Calculated properties

r²SCAN+rVV10 predicts that a free-standing (111) film of 3 cation layers cut from monoclinic (P21/c) HfO2 (with 4 × (O replaced by 2 F) on each face per 49 Å² cell) (remark: not checked against measurements) has a surface stress component parallel to the 7.26 Å lattice vector (positive = tensile) of -0.92 N/m, a surface stress perpendicular to the 7.26 Å cell edge (tensile positive) of 0.33 N/m and a magnitude of the surface shear stress along the 7.26 Å cell edge of 1.30 N/m.